According to r2SCAN shifted to the HSE06 gap+SOC, beta-sodium diuranate has a static index of refraction (electronic only) of 1.95, a clamped-ion dielectric permittivity ε(∞) of 3.81, an index of refraction at 589 nm of 2.01, a zero-frequency electronic birefringence Δn(0) of 0.060, a birefringence value (Δn) at λ = 589 nm of 0.043 and an Abbe number Vd of 21.

At the r2SCAN+rVV10 shifted to the HSE06 gap level, triclinic C30H22N2 [P-1, No. 2] shows a static index of refraction (electronic only) of 1.97, a clamped-ion dielectric permittivity ε(∞) of 3.87, an index of refraction at 589 nm of 2.13, a zero-frequency electronic birefringence Δn(0) of 0.515, a birefringence value (Δn) at λ = 589 nm of 0.797 and a lowest photon energy with direct absorption coefficient α_dir ≥ 1 μm⁻¹ of 2.90 eV.

According to r2SCAN shifted to the HSE06 gap, Ca2GeS3 [Immm] has a calculated onset energy in excess of the band gap Eg of 0.16 eV, a lowest photon energy with direct absorption coefficient α_dir ≥ 10 μm⁻¹ of 2.35 eV, a coefficient of direct absorption for 589 nm light of 0.00 per μm and a η_max of an ideal 0.5 μm thick solar cell (direct transitions only) of 14.5 %.

At the r2SCAN+U level, orthorhombic Mn2VO5H [Pnma, No. 62] shows a manganese 3d occupation number per atom of 5.1, a barycentre of the filled part of the Mn 3d band referenced to the valence band edge Ev of -2.87 eV, a vanadium 3d occupation number per atom of 2.9, a barycentre of the filled part of the V 3d band referenced to the valence band edge Ev of -4.81 eV, an oxygen 2p occupation number per atom of 5.0 and a barycentre of the filled part of the O 2p band referenced to the valence band edge Ev of -4.19 eV.